formula, space group, method, remark, alloy formation enthalpy from the Fm-3m parent compounds Cs2NbI6 and Rb2NbI6 [meV atom⁻¹]
CsRbNbI6, F-43m, LDA, doubtful: the cell and its end members may not have kept one structure, 0.378